clinopyroxene calcium magnesium disilicate (-1.5% uniaxial deformation along [010]) was studied in PET-OMat-S (machine-learned potential), where its strain energy Es equals 1.075 meV/atom and its uniaxial stress (+ tensile, − compressive) equals -1.961 GPa.